[r2SCAN meta-GGA] monoclinic Ag₆Au₂Ga (space group #12): field gradient Vzz (Au) = -2.81 ×10²¹ V/m², field gradient's asymmetry (Au) = 0.12, quadrupole coupling size (Au) = 37.2 MHz, highest NQR line (Au) = 18.7 MHz
[r2SCAN meta-GGA] tetragonal VRh₅Zn₄ (space group #123): Curie temperature = 193 K
[r²SCAN with HSE06 band edges] monoclinic SrV₂O₆ (space group #12), W on the vanadium site, in the growth limit that most favours this defect (remark: further charges may be stable; The perfect crystal gains by a distortion that a defect or a carrier set off in another calculation, so it is probably unstable at 0 K, and these numbers are for the undistorted form): formation energy with Fermi level at valence band top (charge 0) = 0.39 eV
[r²SCAN + SOC] rhombohedral Bi₂GeS₄ (space group #166) (remark: The undoped crystal's own electrons and holes change the coefficient by 10 μV/K or more up to 10¹⁸ per cm³ at 600 K and up to 10¹⁹ at 900 K, and the second set's often at heavier doping and lower temperature too. Those values hang on the gap, and on giving electrons and holes the same relaxation time. r2SCAN usually makes a gap too narrow. HSE06 gives these bands a gap of 0.73 eV): undoped Seebeck coefficient (600 K) = -9 μV/K, undoped Seebeck coefficient (900 K) = 11 μV/K
[r2SCAN meta-GGA] BeZnGe2As4 (space group I-4): rms displacement at 298 K (Be, c) = 0.096 Å, rms displacement at 298 K (Be, perpendicular to c) = 0.097 Å, rms displacement at 298 K (Zn, c) = 0.097 Å, rms displacement at 298 K (Zn, perpendicular to c) = 0.096 Å, rms displacement at 298 K (Ge, c) = 0.080 Å, rms displacement at 298 K (Ge, perpendicular to c) = 0.083 Å
[HSE06 + SOC] Ba2SnS3F2 (space group Pnma), electrons: highest power factor over relaxation time (300 K) = 4.0 ×10¹⁰ W/(m K² s), highest power factor over relaxation time (600 K) = 7.8 ×10¹⁰ W/(m K² s), highest power factor over relaxation time (900 K) = 9.5 ×10¹⁰ W/(m K² s)
[HSE06 + SOC] Ba3AlSb3 (space group Cmce), electrons: highest power factor over relaxation time (with a coefficient of at least 100 microvolt per K, 600 K) = 11 ×10¹⁰ W/(m K² s)
[r²SCAN with HSE06 band edges] Ca2Ge7O16 (space group P-4b2), interstitial Ca, in the growth that favours it most (remark: further charges may be stable): formation energy with Fermi level in mid gap = -0.87 eV
[r²SCAN+rVV10] orthorhombic BaAg₂ZrS₄ (space group #23): rms displacement at 298 K (Ag, a) = 0.165 Å, rms displacement at 298 K (Ag, b) = 0.167 Å, rms displacement at 298 K (Ag, c) = 0.181 Å, rms displacement at 298 K (Ba, a) = 0.137 Å, rms displacement at 298 K (Ba, b) = 0.122 Å, rms displacement at 298 K (Ba, c) = 0.111 Å
[r2SCAN meta-GGA] Sc2MgFeC (space group P4/mmm): Neel temperature = 277 K, mean field temperature = 611 K, Curie Weiss temperature = -787 K, magnon bandwidth = 195 meV, fastest magnon speed = 130 km/s, slowest magnon speed = 35 km/s
[r²SCAN with HSE06 band edges] Li3NbO4 (space group P2/c), Nb on Li's site, site 2e at 0 0.09 0.25 (remark: further charges may be stable): transition level above valence band (0/-1) = 4.47 eV, transition level below conduction band (0/-1) = 1.01 eV, transition level above valence band (-1/-2) = 5.00 eV, transition level below conduction band (-1/-2) = 0.48 eV
[r²SCAN + SOC] trigonal Ba₃SrRu₂O₉ (space group #164): orbital moments (spins along c, Ru) = -0.016 μB, orbital moments (spins along a, Ru) = -0.012 μB
[r²SCAN + SOC] tetragonal Ca₃W₂N₆ (space group #139), free holes (remark: The undoped crystal's own electrons and holes change the coefficient by 10 μV/K or more up to 10²¹ per cm³ at 300 K, up to 10²¹ at 600 K and up to 10²¹ at 900 K, and the second set's often at heavier doping and lower temperature too. Those values hang on the overlap, and on giving electrons and holes the same relaxation time. r2SCAN can close a real gap. HSE06 gives these bands no gap): Seebeck coefficient at 300 K (doping 1e+20 per cm³) = 4 μV/K
[r2SCAN meta-GGA] Ba4Mg(CN2)4F2 (space group P21/c), at 300 K: median free path (heat carriers) = 21 nm, median lifetime (heat carriers) = 6.9 ps
[HSE06 + SOC] tetragonal BiF₅ (space group #87), free holes (remark: The holes are so heavy that they may hop rather than move in bands, which the calculation assumes): Seebeck coefficient at 900 K (doping 1e+18 per cm³) = 916 μV/K, Seebeck coefficient at 900 K (doping 1e+19 per cm³) = 718 μV/K, Seebeck coefficient at 900 K (doping 1e+20 per cm³) = 520 μV/K, Seebeck coefficient at 900 K (doping 1e+21 per cm³) = 321 μV/K
[r²SCAN+rVV10 with HSE06 band edges] PbSe(100) [Fm3̄m]/Zr₂N₂S(0001) [P6₃/mmc] stack (remark: this method missed its lab check): conduction offset (film less substrate) = -0.48 eV
[r²SCAN with HSE06 band edges] monoclinic Cd₃O₂S (space group #9), O-site vacancy, 4a site (0.41, 0.26, 0.64), most favorable growth conditions for the defect (remark: further charges may be stable): formation energy with Fermi level at valence band top (charge +2) = -1.98 eV, formation energy with Fermi level at valence band top (charge +1) = -0.89 eV, formation energy with Fermi level at valence band top (charge 0) = 0.24 eV
[r2SCAN meta-GGA] tetragonal SrAu₄Sn₆ (space group #121): field gradient Vzz (Au) = -8.94 ×10²¹ V/m², field gradient's asymmetry (Au) = 0.14
[r²SCAN + SOC] monoclinic Sr₂MnWO₆ (space group #12): magnetic anisotropy constant = 0.015 MJ/m³
[r2SCAN meta-GGA] orthorhombic Ba₂IrO₃ (space group #71): field gradient Vzz (Ir) = -13.3 ×10²¹ V/m², field gradient's asymmetry (Ir) = 0.24
[r²SCAN + SOC] tetragonal NbFePd₆ (space group #123): magnetic anisotropy constant = 0.14 MJ/m³, magnetic anisotropy energy = 0.10 meV per magnetic atom
[r2SCAN meta-GGA] α-Mg₄B₂S₆O₂₅, 600 K: lattice thermal conductivity within one 100 nm grain (c) = 1.9 W/(m K)
[r2SCAN meta-GGA] orthorhombic ScOsH₅ (space group #63), recoil-free γ-ray resonance absorption by osmium-189: quadrupole coupling (Os) = 21.63 mm/s, field gradient Vzz (Os) = 30.4 ×10²¹ V/m², field gradient's asymmetry (Os) = 0.05
[r2SCAN meta-GGA] tetragonal NbCo₂Cu (space group #123) (remark: The state that began with all its spins parallel has lost its moments, and lies 14 meV per spin above this order in r2SCAN, which is far less than parallel spins do in the model. So its spins don't follow the model, and none of these values can be relied on): Neel temperature = 276 K, mean field temperature = 348 K, Curie Weiss temperature = -869 K, magnon bandwidth = 336 meV, fastest magnon speed = 150 km/s, slowest magnon speed = 100 km/s